According to rev-vdW-DF2//r²SCAN+rVV10, the reaction [C4H7O]* + Ru(tmm)(CO)3 → [C4H7O]Ru(tmm)(CO)2* + CO (Ru(tmm)(CO)3 = tricarbonyl(trimethylenemethane)ruthenium) at a full inhibitor layer of butanal (bound by butanal → C4H7O* + ½ H2; 3.8 per nm²) on Ru(0001) (clean surface) (1.57 nm² cell) (remark: not checked against measurements) has a reaction energy (from the separated reactants to the adsorbed products) of -0.01 eV and a reaction energy (from the separated reactants to the separated products) of 1.41 eV.